Q: What does Boltzmann equation in r²SCAN+rVV10 give for Cd4AsPI2 in Pc, No. 7 (temperature: 300)?
A: The mean lattice thermal conductivity in r2SCAN with dispersion forces at 300 K is 0.47 W/(m K), the lattice thermal conductivity in its worst direction at 300 K by the Boltzmann equation in r2SCAN is 0.42 W/(m K), the ratio of the best direction's lattice thermal conductivity to the worst's at 300 K by the Boltzmann equation in r2SCAN is 1.23, the mean width of the phonons, as a share of their frequency, at 300 K by the Boltzmann equation in r2SCAN is 6.80 % and the share of the lattice thermal conductivity that is tunnelling between modes at 300 K by the Boltzmann equation in r2SCAN is 29.00 %.

Task: estimate the r²SCAN, with independent particles result for Y6Ga2O in P2_1/c, No. 14.
Answer: film's extinction coefficient k at 248 nm 1.62 and film's refractive index n at 248 nm 1.71

Q: What does DFT-r2SCAN give for Be2Si in Fm-3m?
A: The root-mean-square Fermi velocity is 6.24 10⁵ m/s, the plasma frequency along a is 3.18 eV, the plasma frequency along b is 3.18 eV and the plasma frequency along c is 3.18 eV.

Task: estimate the DFT-PBEsol result for Mg3Al8Si3P14 in P1, No. 1.
Answer: shear modulus 39 GPa and Young's modulus 101 GPa

Task: estimate the DFT-r2SCAN result for BaSr6PbBe4Ti7O26 in Cm, No. 8 (gap: HSE06, wavelength: 589, thickness: 500).
Answer: calculated Kane energy of the transition across the least direct gap 0.00 eV

Task: estimate the DFT-r2SCAN result for SrZn2Al2Ge2 in R-3m, No. 166.
Answer: density 4.92 g/cm³, energy above competing phases 223 meV/atom, cohesive energy 2.95 eV/atom and states at Fermi level 0.27 per eV per atom

Q: What does r²SCAN+rVV10 give for Zn3InPS3 in R3m, No. 160?
A: The density is 4.34 g/cm³, the energy above competing phases is 59 meV/atom and the cohesive energy is 3.32 eV/atom.

Q: What does r²SCAN+U give for La4Cu2O9 in Pbcn, No. 60?
A: The density is 6.19 g/cm³ and the energy above competing phases is 11 meV/atom.

Q: What does r²SCAN+rVV10 give for PtGe2S2 in R-3, No. 148?
A: The shear modulus is 58 GPa and the Young's modulus is 141 GPa.

Q: What does DFT-r2SCAN give for the (100) surface plane of Sn23O44 in C2/m, No. 12?
A: The surface energy is 0.07 J/m².

Q: What does DFT-r2SCAN give for Lu3Sc4MgIr8 in P4/mmm, No. 123?
A: The plasma energy in r2SCAN is 4.71 eV, the resistivity at 300 K of a square wire 8 nm wide in r2SCAN is 13.1 μΩ cm, the phonon-limited resistivity at 77 K by Ziman's formula in r2SCAN is 0.44 μΩ cm, the Drude lifetime of the electrons at 300 K is 85.4 fs, the rise of the phonon-limited resistivity with temperature at 300 K in r2SCAN is 0.361 % per K and the ratio of the highest to the lowest resistivity by direction in r2SCAN is 1.01.

Task: estimate the DD-RSH-CAM with spin-orbit coupling result for Be5GeAs2Se4 in P-4m2, No. 115.
Answer: calculated excess of the least direct gap over the band gap by DD-RSH-CAM 0.06 eV

Task: estimate the r²SCAN+rVV10 result for the (10-14) surface plane of KPrS2 in R-3m, No. 166.
Answer: surface energy 0.52 J/m²

Q: What does DFT-r2SCAN give for the (100) surface plane of HgTi2O5 in P-1, No. 2?
A: The ionization potential is 7.00 eV.

Task: estimate the r²SCAN, from the optical spectrum result for Hf3TaC2N2 in R-3m, No. 166.
Answer: plasma energy of the free electrons 6.80 eV

Q: What does DFT-r2SCAN give for Hf2Zr3Pt3 in P6_3/mcm, No. 193?
A: The net moment is 0.00 μB per atom.

Task: estimate the DFT-r2SCAN result for La2Rh5PdB4 in Pmmm, No. 47.
Answer: volume 13.8 Å³ per atom

Task: estimate the DFT-r2SCAN result for the (114) surface plane of Mn3Al5 in I4/mmm, No. 139.
Answer: surface energy 1.32 J/m²

Task: estimate the DFT-r2SCAN result for ReGaSi in P4/nmm, No. 129.
Answer: bulk modulus 221 GPa

Q: What does r²SCAN+U give for Na6Cu3Ti2GeO12 in Pc, No. 7?
A: The lowest optical vibration at Γ is 49 cm⁻¹.

Task: estimate the r²SCANh, of the electrons alone, at long wavelengths result for CaHgTi2O6 in Cmcm.
Answer: birefringence 0.105 and refractive index 2.454

Task: estimate the phonons at Γ and the response to a field (r²SCAN) result for Ca6Sn2NF in Fm-3m.
Answer: static permittivity, as AMSET was given it 28.5 and polar phonon's effective energy 25 meV

Task: estimate the r²SCAN+rVV10 result for the (0001) surface of Ti4Ge2N7 in R-3m.
Answer: work function 5.38 eV

Q: What does r²SCAN, from the optical spectrum give for LiB4 in Immm, No. 71?
A: The plasma energy of the free electrons is 8.37 eV.